Relaxed structures from a DFT study of P on C's site next to vanadium (V, which isn't a vacancy) on Si's site in SiC (P63mc)

They can include metastable forms and reference structures, such as a clean host or a free molecule. Learned potentials proposed many of the starting structures, and made any amorphous part.

A periodic cell (C199PSi199V, net moment 2 μB), relaxed in HSE06:
400
Lattice="15.3638 0 0 -7.6819 13.3055 0 0 0 20.1123" pbc="T T T"
Si 0 0 -0.002
Si 6.146 0.001 0.001
Si 9.218 0.001 0.001
Si -1.535 2.662 -0.001
Si 1.535 2.662 -0.001
Si 4.61 2.661 0.001
Si 7.682 2.661 0.001
Si 10.754 2.661 0.001
Si -3.072 5.323 0.001
Si 0 5.323 0
Si 3.072 5.323 0.001
Si 6.146 5.322 0.001
Si 9.218 5.322 0.001
Si -4.608 7.984 -0.001
Si -1.536 7.983 0
Si 1.536 7.983 0
Si 4.608 7.984 -0.001
Si -6.146 10.645 -0.002
Si -3.073 10.644 -0.001
Si 0 10.643 0.001
Si 3.073 10.644 -0.001
Si 6.146 10.645 -0.002
C 0 0 1.883
C 3.071 -0.001 1.88
C 6.145 0.002 1.887
C 9.218 0.002 1.887
C 12.293 -0.001 1.88
C -1.535 2.662 1.883
C 1.535 2.662 1.883
C 4.611 2.66 1.887
C 7.682 2.661 1.886
C 10.753 2.66 1.887
C -3.072 5.323 1.885
C 0 5.323 1.885
C 3.072 5.323 1.885
C 6.147 5.322 1.887
C 9.217 5.322 1.887
C -4.608 7.984 1.883
C -1.536 7.983 1.885
C 1.536 7.983 1.885
C 4.608 7.984 1.883
C 7.682 7.985 1.88
C -6.146 10.645 1.883
C -3.073 10.644 1.883
C 0 10.643 1.885
C 3.073 10.644 1.883
C 6.146 10.645 1.883
Si 0 1.774 2.512
Si 3.07 1.772 2.509
Si 6.149 1.776 2.52
Si 9.215 1.776 2.52
Si 12.293 1.772 2.509
Si -1.536 4.435 2.514
Si 1.536 4.435 2.514
Si 4.608 4.436 2.512
Si 7.682 4.431 2.52
Si 10.756 4.436 2.512
Si -3.073 7.097 2.514
Si 0 7.097 2.514
Si 3.073 7.097 2.514
Si 6.146 7.1 2.509
Si 9.218 7.1 2.509
Si -4.61 9.758 2.512
Si -1.537 9.757 2.514
Si 1.537 9.757 2.514
Si 4.61 9.758 2.512
Si 7.682 9.758 2.512
Si -6.146 12.418 2.512
Si -3.076 12.418 2.509
Si 0 12.417 2.512
Si 3.076 12.418 2.509
Si 6.146 12.418 2.512
C 0 1.773 4.401
C 3.067 1.771 4.395
C 6.15 1.777 4.417
C 9.214 1.777 4.417
C 12.296 1.771 4.395
C -1.536 4.435 4.405
C 1.536 4.435 4.405
C 4.607 4.436 4.401
C 7.682 4.431 4.417
C 10.756 4.436 4.401
C -3.073 7.097 4.405
C 0 7.097 4.405
C 3.073 7.097 4.405
C 6.146 7.103 4.395
C 9.218 7.103 4.395
C -4.61 9.758 4.401
C -1.537 9.758 4.405
C 1.537 9.758 4.405
C 4.61 9.758 4.401
C 7.682 9.759 4.402
C -6.147 12.418 4.402
C -3.079 12.416 4.395
C 0 12.417 4.401
C 3.079 12.416 4.395
C 6.147 12.418 4.402
Si 0 0 5.025
Si 3.07 -0.001 5.023
Si 12.294 -0.001 5.023
Si -1.535 2.66 5.023
Si 1.535 2.66 5.023
Si 4.599 2.658 5.014
Si 10.765 2.658 5.014
Si -3.072 5.323 5.027
Si 0 5.322 5.027
Si 3.072 5.323 5.027
Si 6.143 5.333 5.014
Si 9.221 5.333 5.014
Si -4.61 7.986 5.023
Si -1.537 7.984 5.027
Si 1.537 7.984 5.027
Si 4.61 7.986 5.023
Si 7.682 7.986 5.023
Si -6.146 10.645 5.025
Si -3.075 10.644 5.023
Si 0 10.644 5.027
Si 3.075 10.644 5.023
Si 6.146 10.645 5.025
Si -1.544 13.299 5.014
Si 1.544 13.299 5.014
Si 7.682 2.661 5.067
C 0 -0.001 6.911
C -1.531 2.659 6.907
C 1.531 2.659 6.907
C 4.585 2.653 6.886
C 10.779 2.653 6.886
C -3.072 5.323 6.913
C 0 5.322 6.912
C 3.072 5.323 6.913
C 6.14 5.348 6.886
C 9.224 5.348 6.886
C -4.609 7.989 6.907
C -1.536 7.984 6.912
C 1.536 7.984 6.912
C 4.608 7.989 6.907
C 7.682 7.987 6.909
C -6.147 10.645 6.911
C -3.078 10.641 6.907
C 0 10.644 6.913
C 3.077 10.641 6.907
C 6.147 10.645 6.911
C -4.612 13.304 6.909
C -1.556 13.288 6.886
C 1.555 13.288 6.886
C 4.612 13.304 6.909
C 7.682 2.661 7.002
Si 7.682 0.799 7.518
Si 1.535 0.887 7.539
Si 4.607 0.886 7.534
Si 10.757 0.886 7.534
Si 13.829 0.887 7.539
Si 0 3.547 7.539
Si 3.061 3.547 7.541
Si 12.303 3.547 7.541
Si 6.069 3.593 7.518
Si 9.295 3.593 7.518
Si -1.536 6.21 7.541
Si 1.535 6.21 7.541
Si 4.604 6.221 7.541
Si 7.682 6.212 7.534
Si 10.759 6.221 7.541
Si -3.074 8.871 7.539
Si 0 8.87 7.541
Si 3.074 8.871 7.539
Si 6.145 8.872 7.539
Si 9.218 8.872 7.539
Si -4.611 11.531 7.539
Si -1.544 11.522 7.541
Si 1.544 11.522 7.541
Si 4.611 11.531 7.539
Si 7.682 11.532 7.54
C 7.682 0.675 9.353
C 1.533 0.886 9.433
C 4.609 0.887 9.43
C 10.755 0.887 9.43
C 13.83 0.886 9.433
C 3.036 3.547 9.432
C 12.328 3.547 9.432
C 0 3.55 9.43
C 5.961 3.655 9.353
C 9.402 3.655 9.353
C -1.533 6.211 9.433
C 1.533 6.211 9.433
C 4.592 6.242 9.432
C 7.682 6.21 9.43
C 10.772 6.242 9.432
C -3.071 8.87 9.43
C 0 8.867 9.433
C 3.071 8.87 9.43
C 6.145 8.874 9.433
C 9.218 8.874 9.433
C -4.612 11.53 9.433
C -1.556 11.5 9.432
C 1.556 11.5 9.432
C 4.612 11.53 9.433
C 7.682 11.532 9.433
V 7.682 2.661 9.46
Si 4.576 2.671 10.047
Si 10.787 2.671 10.047
Si -3.069 5.325 10.05
Si 3.069 5.325 10.05
Si 6.121 5.346 10.047
Si 9.243 5.346 10.047
Si 0 10.64 10.05
Si -1.544 13.273 10.047
Si 1.544 13.273 10.047
Si 3.071 -0.001 10.052
Si 12.293 -0.001 10.052
Si -1.521 2.661 10.053
Si 1.521 2.661 10.053
Si 0 5.323 10.052
Si -4.602 7.997 10.053
Si -1.536 7.983 10.052
Si 1.536 7.983 10.052
Si 4.602 7.997 10.053
Si 7.682 7.986 10.052
Si -6.147 10.646 10.054
Si -3.081 10.632 10.053
Si 3.081 10.632 10.053
Si 6.147 10.646 10.054
Si -7.682 13.304 10.054
P 7.682 2.661 11.74
C 0 0 11.942
C -1.519 2.662 11.942
C 1.519 2.662 11.942
C 4.553 2.662 11.944
C 10.811 2.662 11.944
C -3.069 5.324 11.941
C 0 5.324 11.94
C 3.069 5.324 11.941
C 6.116 5.371 11.944
C 9.247 5.371 11.944
C -4.6 7.999 11.942
C -1.535 7.983 11.94
C 1.535 7.983 11.94
C 4.6 7.999 11.942
C 7.682 7.991 11.943
C -6.146 10.645 11.942
C -3.081 10.629 11.942
C 0 10.641 11.941
C 3.081 10.629 11.942
C 6.146 10.645 11.942
C -4.616 13.302 11.943
C -1.564 13.256 11.944
C 1.564 13.256 11.944
C 4.616 13.302 11.943
Si 5.979 1.678 12.619
Si 9.384 1.678 12.619
Si 0 1.773 12.574
Si 3.035 1.773 12.572
Si 12.329 1.773 12.572
Si -1.533 4.436 12.569
Si 1.533 4.436 12.569
Si 4.6 4.44 12.577
Si 10.763 4.44 12.577
Si 7.682 4.627 12.619
Si -3.07 7.099 12.569
Si 0 7.097 12.568
Si 3.07 7.099 12.569
Si 6.128 7.13 12.572
Si 9.236 7.13 12.572
Si -4.611 9.758 12.574
Si -1.538 9.754 12.569
Si 1.537 9.754 12.569
Si 4.611 9.758 12.574
Si 7.682 9.763 12.57
Si -6.15 12.416 12.57
Si -3.093 12.387 12.572
Si 0 12.409 12.577
Si 3.093 12.387 12.572
Si 6.15 12.416 12.57
C 0 1.773 14.466
C 3.065 1.773 14.466
C 6.124 1.762 14.485
C 9.24 1.762 14.485
C 12.299 1.773 14.466
C -1.536 4.435 14.463
C 1.536 4.435 14.463
C 4.609 4.435 14.469
C 10.754 4.435 14.469
C 7.682 4.46 14.485
C -3.073 7.097 14.463
C 0 7.097 14.461
C 3.073 7.097 14.463
C 6.143 7.104 14.466
C 9.221 7.104 14.466
C -4.61 9.758 14.466
C -1.537 9.757 14.463
C 1.537 9.757 14.463
C 4.61 9.758 14.466
C 7.682 9.76 14.463
C -6.147 12.418 14.463
C -3.078 12.413 14.466
C 0 12.419 14.469
C 3.078 12.413 14.466
C 6.147 12.418 14.463
Si 0 -0.001 15.085
Si -1.532 2.662 15.088
Si 1.532 2.662 15.088
Si 4.594 2.663 15.099
Si 7.682 2.661 15.064
Si 10.77 2.663 15.099
Si -3.07 5.324 15.086
Si 0 5.323 15.084
Si 3.07 5.324 15.086
Si 6.136 5.334 15.099
Si 9.228 5.334 15.099
Si -4.606 7.987 15.088
Si -1.536 7.983 15.084
Si 1.536 7.983 15.084
Si 4.606 7.987 15.088
Si 7.682 7.988 15.087
Si -6.146 10.645 15.085
Si -3.074 10.641 15.088
Si 0 10.641 15.086
Si 3.074 10.641 15.088
Si 6.146 10.645 15.085
Si -4.613 13.303 15.087
Si -1.542 13.292 15.099
Si 1.542 13.292 15.099
Si 4.613 13.303 15.087
C 0 0 16.971
C 3.072 0 16.972
C 12.292 0 16.972
C -1.536 2.662 16.973
C 1.535 2.662 16.973
C 4.605 2.662 16.978
C 7.682 2.661 16.957
C 10.759 2.662 16.978
C -3.072 5.323 16.972
C 0 5.323 16.97
C 3.072 5.323 16.972
C 6.143 5.326 16.978
C 9.221 5.326 16.978
C -4.608 7.984 16.973
C -1.536 7.983 16.97
C 1.536 7.983 16.97
C 4.608 7.984 16.973
C 7.682 7.984 16.972
C -6.146 10.645 16.971
C -3.072 10.643 16.973
C 0 10.643 16.972
C 3.072 10.643 16.973
C 6.146 10.645 16.971
C -1.538 13.302 16.978
C 1.538 13.302 16.978
Si 1.535 0.888 17.6
Si 4.607 0.886 17.603
Si 7.682 0.887 17.598
Si 10.757 0.886 17.603
Si 13.828 0.888 17.6
Si 0 3.55 17.601
Si 6.146 3.548 17.598
Si 9.218 3.548 17.598
Si 3.07 3.55 17.604
Si 12.294 3.55 17.604
Si -1.535 6.21 17.6
Si 1.535 6.21 17.6
Si 4.606 6.211 17.604
Si 7.682 6.212 17.603
Si 10.758 6.211 17.604
Si -3.072 8.87 17.601
Si 0 8.869 17.6
Si 3.071 8.87 17.601
Si 6.145 8.871 17.6
Si 9.219 8.871 17.6
Si -4.609 11.531 17.6
Si -1.536 11.528 17.604
Si 1.536 11.528 17.604
Si 4.609 11.531 17.6
Si 7.682 11.532 17.599
C 1.536 0.888 19.49
C 4.609 0.887 19.492
C 7.682 0.889 19.49
C 10.755 0.887 19.492
C 13.828 0.888 19.49
C 0 3.55 19.49
C 3.073 3.549 19.494
C 6.147 3.548 19.49
C 9.217 3.548 19.49
C 12.291 3.549 19.494
C -1.536 6.21 19.491
C 1.536 6.21 19.491
C 4.608 6.209 19.494
C 7.682 6.21 19.492
C 10.755 6.209 19.494
C -3.072 8.87 19.49
C 0 8.87 19.491
C 3.072 8.87 19.49
C 6.145 8.871 19.49
C 9.219 8.871 19.49
C -4.609 11.531 19.49
C -1.536 11.531 19.494
C 1.536 11.531 19.494
C 4.609 11.531 19.49
C 7.682 11.532 19.49
Si 3.071 -0.001 20.11
Si 12.292 -0.001 20.11
Si 7.682 7.985 20.11

A periodic cell (C199PSi199V, charge +2), relaxed in DD-r2SCAN (15.1% exact exchange):
400
Lattice="15.3472 0 0 -7.6736 13.291 0 0 0 20.0951" pbc="T T T"
Si 0 0 -0.002
Si 6.138 0.001 -0.001
Si 9.208 0.001 -0.001
Si -1.534 2.658 -0.001
Si 1.534 2.658 -0.001
Si 4.604 2.658 -0.001
Si 10.742 2.658 -0.001
Si -3.069 5.317 0
Si 0 5.317 -0.001
Si 3.068 5.317 0
Si 6.139 5.317 -0.001
Si 9.207 5.317 -0.001
Si -4.604 7.976 -0.001
Si -1.535 7.975 -0.001
Si 1.534 7.975 -0.001
Si 4.604 7.976 -0.001
Si -6.14 10.633 -0.002
Si -3.07 10.632 -0.001
Si 0 10.632 0
Si 3.07 10.632 -0.001
Si 6.139 10.633 -0.002
C 0 0 1.883
C 3.068 0 1.882
C 6.139 0.002 1.888
C 9.208 0.002 1.887
C 12.278 0 1.882
C -1.535 2.659 1.883
C 1.534 2.659 1.883
C 4.606 2.658 1.887
C 7.673 2.658 1.888
C 10.741 2.658 1.887
C -3.069 5.317 1.884
C 0 5.317 1.884
C 3.069 5.317 1.884
C 6.14 5.315 1.887
C 9.207 5.315 1.887
C -4.604 7.975 1.883
C -1.535 7.975 1.884
C 1.534 7.975 1.884
C 4.604 7.975 1.883
C 7.673 7.976 1.882
C -6.139 10.633 1.883
C -3.07 10.633 1.883
C 0 10.633 1.884
C 3.069 10.633 1.883
C 6.139 10.633 1.883
Si 0 1.771 2.508
Si 3.066 1.771 2.505
Si 6.14 1.773 2.51
Si 9.206 1.773 2.51
Si 12.28 1.771 2.505
Si -1.534 4.431 2.509
Si 1.533 4.431 2.509
Si 4.601 4.432 2.507
Si 7.673 4.429 2.51
Si 10.745 4.432 2.507
Si -3.069 7.09 2.509
Si 0 7.089 2.51
Si 3.069 7.09 2.509
Si 6.139 7.092 2.505
Si 9.208 7.092 2.505
Si -4.605 9.747 2.508
Si -1.535 9.746 2.509
Si 1.535 9.746 2.509
Si 4.605 9.747 2.508
Si 7.673 9.748 2.508
Si -6.14 12.404 2.508
Si -3.073 12.404 2.505
Si 0 12.402 2.507
Si 3.072 12.404 2.505
Si 6.14 12.404 2.508
C 0 1.771 4.399
C 3.066 1.77 4.398
C 6.141 1.774 4.42
C 9.205 1.774 4.42
C 12.281 1.77 4.397
C -1.535 4.43 4.401
C 1.534 4.43 4.401
C 4.603 4.431 4.401
C 7.673 4.427 4.42
C 10.744 4.431 4.401
C -3.07 7.089 4.401
C 0 7.089 4.401
C 3.069 7.089 4.401
C 6.139 7.093 4.397
C 9.207 7.093 4.397
C -4.606 9.748 4.399
C -1.536 9.747 4.401
C 1.535 9.747 4.401
C 4.605 9.748 4.399
C 7.673 9.748 4.4
C -6.14 12.405 4.4
C -3.074 12.403 4.397
C 0 12.404 4.401
C 3.073 12.403 4.397
C 6.14 12.405 4.4
Si 0 -0.001 5.018
Si -1.531 2.658 5.016
Si 1.531 2.658 5.016
Si 4.591 2.658 5.005
Si 7.673 2.658 5.022
Si 10.756 2.658 5.005
Si -3.065 5.319 5.017
Si 0 5.318 5.019
Si 3.065 5.319 5.017
Si 6.132 5.328 5.005
Si 9.214 5.328 5.005
Si -4.603 7.978 5.016
Si -1.534 7.974 5.019
Si 1.534 7.974 5.019
Si 4.602 7.978 5.016
Si 7.673 7.98 5.016
Si -6.14 10.633 5.018
Si -3.072 10.63 5.016
Si 0 10.628 5.017
Si 3.071 10.63 5.016
Si 6.139 10.633 5.018
Si -4.609 13.289 5.016
Si -1.542 13.28 5.005
Si 1.541 13.28 5.005
Si 4.608 13.289 5.016
C 0 -0.001 6.905
C -1.53 2.656 6.902
C 1.529 2.656 6.902
C 4.582 2.651 6.895
C 10.765 2.651 6.895
C -3.067 5.318 6.906
C 0 5.317 6.905
C 3.067 5.318 6.906
C 6.134 5.339 6.895
C 9.213 5.339 6.895
C -4.604 7.98 6.902
C -1.535 7.975 6.905
C 1.534 7.975 6.905
C 4.604 7.98 6.902
C 7.673 7.979 6.904
C -6.14 10.634 6.905
C -3.074 10.63 6.902
C 0 10.63 6.906
C 3.074 10.63 6.902
C 6.14 10.634 6.905
C -4.608 13.289 6.904
C -1.552 13.276 6.895
C 1.552 13.276 6.895
C 4.607 13.289 6.904
C 7.673 2.658 7.019
Si 7.673 0.788 7.482
Si 1.53 0.885 7.533
Si 4.59 0.878 7.53
Si 10.757 0.878 7.53
Si 13.817 0.885 7.533
Si 0 3.546 7.531
Si 3.046 3.549 7.532
Si 12.301 3.549 7.532
Si 6.054 3.593 7.482
Si 9.293 3.593 7.482
Si -1.531 6.205 7.534
Si 1.53 6.205 7.534
Si 4.588 6.22 7.532
Si 7.673 6.219 7.53
Si 10.758 6.22 7.532
Si -3.068 8.86 7.531
Si 0 8.856 7.534
Si 3.068 8.86 7.531
Si 6.137 8.866 7.533
Si 9.209 8.866 7.533
Si -4.608 11.516 7.533
Si -1.543 11.497 7.532
Si 1.542 11.497 7.532
Si 4.607 11.516 7.533
Si 7.673 11.519 7.534
V 7.673 2.658 9.319
C 7.673 0.767 9.398
C 1.531 0.886 9.425
C 4.597 0.882 9.423
C 10.75 0.882 9.423
C 13.816 0.886 9.425
C 0 3.548 9.421
C 3.048 3.547 9.422
C 12.298 3.547 9.422
C 6.035 3.604 9.398
C 9.311 3.604 9.398
C -1.533 6.204 9.424
C 1.532 6.204 9.424
C 4.592 6.22 9.422
C 7.673 6.211 9.423
C 10.755 6.22 9.422
C -3.067 8.859 9.421
C 0 8.858 9.424
C 3.066 8.859 9.421
C 6.137 8.864 9.425
C 9.209 8.864 9.425
C -4.606 11.516 9.425
C -1.544 11.5 9.422
C 1.543 11.5 9.422
C 4.606 11.516 9.425
C 7.673 11.519 9.425
Si -1.52 2.656 10.048
Si 1.519 2.656 10.048
Si -3.061 5.322 10.049
Si 0 5.318 10.047
Si 3.06 5.322 10.049
Si -4.599 7.989 10.048
Si -1.533 7.974 10.047
Si 1.533 7.974 10.047
Si 4.599 7.989 10.048
Si 7.673 7.993 10.049
Si -3.08 10.621 10.048
Si 0 10.623 10.049
Si 3.079 10.621 10.048
Si 6.141 10.635 10.049
Si 9.205 10.635 10.049
Si -4.62 13.282 10.049
Si 4.619 13.282 10.049
Si 7.673 13.288 10.049
Si 4.55 2.643 10.054
Si 10.797 2.643 10.054
Si 6.125 5.371 10.054
Si 9.221 5.371 10.054
Si -1.576 13.252 10.054
Si 1.575 13.252 10.054
P 7.673 2.658 11.658
C 0 0 11.932
C -1.519 2.66 11.93
C 1.519 2.66 11.93
C 4.55 2.661 11.931
C 10.796 2.661 11.931
C -3.065 5.319 11.931
C 0 5.319 11.93
C 3.065 5.319 11.931
C 6.11 5.362 11.931
C 9.237 5.362 11.931
C -4.595 7.988 11.93
C -1.533 7.974 11.93
C 1.533 7.974 11.93
C 4.595 7.988 11.93
C 7.673 7.983 11.932
C -6.139 10.633 11.932
C -3.076 10.618 11.93
C 0 10.628 11.931
C 3.076 10.618 11.93
C 6.139 10.633 11.932
C -1.56 13.244 11.931
C 1.559 13.244 11.931
C -4.611 13.287 11.932
C 4.611 13.287 11.932
Si 5.971 1.676 12.598
Si 9.375 1.676 12.598
Si 0 1.77 12.566
Si 3.026 1.768 12.567
Si 12.321 1.768 12.567
Si -1.529 4.432 12.564
Si 1.528 4.432 12.564
Si 4.588 4.44 12.571
Si 10.759 4.44 12.571
Si 7.673 4.624 12.598
Si -3.065 7.093 12.564
Si 0 7.089 12.562
Si 3.065 7.093 12.564
Si 6.121 7.129 12.567
Si 9.226 7.129 12.567
Si -4.606 9.748 12.566
Si -1.537 9.741 12.564
Si 1.536 9.741 12.564
Si 4.606 9.748 12.566
Si 7.673 9.755 12.565
Si -6.146 12.401 12.565
Si -3.095 12.37 12.567
Si 0 12.387 12.571
Si 3.095 12.37 12.567
Si 6.145 12.401 12.565
C 0 1.771 14.453
C 3.063 1.771 14.452
C 6.124 1.764 14.454
C 9.222 1.764 14.454
C 12.284 1.771 14.452
C -1.534 4.43 14.451
C 1.534 4.43 14.451
C 4.603 4.431 14.453
C 7.673 4.447 14.454
C 10.743 4.431 14.453
C -3.069 7.089 14.451
C 0 7.089 14.45
C 3.069 7.089 14.451
C 6.136 7.095 14.452
C 9.21 7.095 14.452
C -4.605 9.747 14.453
C -1.535 9.746 14.451
C 1.535 9.746 14.451
C 4.605 9.747 14.453
C 7.673 9.749 14.452
C -6.141 12.404 14.452
C -3.074 12.4 14.452
C 0 12.404 14.453
C 3.073 12.4 14.452
C 6.14 12.404 14.452
Si 0 0 15.077
Si -1.53 2.66 15.078
Si 1.53 2.66 15.078
Si 4.589 2.662 15.084
Si 7.673 2.658 15.053
Si 10.757 2.662 15.084
Si -3.065 5.32 15.077
Si 0 5.318 15.075
Si 3.064 5.32 15.077
Si 6.128 5.327 15.084
Si 9.218 5.327 15.084
Si -4.6 7.978 15.078
Si -1.534 7.974 15.075
Si 1.533 7.974 15.075
Si 4.6 7.978 15.078
Si 7.673 7.98 15.078
Si -6.14 10.633 15.077
Si -3.071 10.628 15.078
Si 0 10.627 15.077
Si 3.07 10.628 15.078
Si 6.139 10.633 15.077
Si -4.609 13.288 15.078
Si -1.539 13.277 15.084
Si 1.539 13.277 15.084
Si 4.609 13.288 15.078
C 7.673 2.658 16.938
C 0 0 16.957
C 3.069 0 16.957
C 6.138 -0.001 16.959
C 9.209 -0.001 16.959
C 12.278 0 16.957
C -1.535 2.659 16.958
C 1.534 2.659 16.958
C 4.602 2.658 16.959
C 10.744 2.658 16.959
C -3.069 5.317 16.957
C 0 5.317 16.956
C 3.069 5.317 16.957
C 6.138 5.318 16.959
C 9.209 5.318 16.959
C -4.604 7.975 16.958
C -1.535 7.975 16.956
C 1.534 7.975 16.956
C 4.603 7.975 16.958
C 7.673 7.975 16.957
C -6.139 10.633 16.957
C -3.069 10.632 16.958
C 0 10.633 16.957
C 3.069 10.632 16.958
C 6.139 10.633 16.957
Si 1.533 0.886 17.586
Si 4.601 0.885 17.587
Si 7.673 0.886 17.582
Si 10.745 0.885 17.587
Si 13.813 0.886 17.586
Si 0 3.546 17.587
Si 3.067 3.546 17.589
Si 6.139 3.544 17.582
Si 9.208 3.544 17.582
Si 12.28 3.546 17.589
Si -1.534 6.203 17.586
Si 1.533 6.203 17.586
Si 4.601 6.204 17.589
Si 7.673 6.205 17.587
Si 10.745 6.204 17.589
Si -3.069 8.86 17.587
Si 0 8.86 17.586
Si 3.068 8.86 17.587
Si 6.138 8.862 17.586
Si 9.209 8.862 17.586
Si -4.605 11.518 17.586
Si -1.535 11.516 17.589
Si 1.535 11.516 17.589
Si 4.604 11.518 17.586
Si 7.673 11.519 17.586
C 1.534 0.886 19.474
C 4.604 0.886 19.475
C 7.673 0.888 19.473
C 10.743 0.886 19.475
C 13.812 0.886 19.474
C 0 3.545 19.475
C 3.07 3.544 19.476
C 6.14 3.544 19.473
C 9.206 3.544 19.473
C 12.277 3.544 19.476
C -1.535 6.203 19.475
C 1.534 6.203 19.475
C 4.604 6.202 19.476
C 7.673 6.203 19.475
C 10.742 6.202 19.476
C -3.069 8.861 19.475
C 0 8.861 19.475
C 3.069 8.861 19.475
C 6.138 8.861 19.474
C 9.208 8.861 19.474
C -4.604 11.519 19.474
C -1.535 11.52 19.476
C 1.534 11.52 19.476
C 4.604 11.519 19.474
C 7.673 11.519 19.474
Si 3.068 -0.001 20.093
Si 12.279 -0.001 20.093
Si 7.673 2.658 20.093
Si 7.673 7.977 20.093
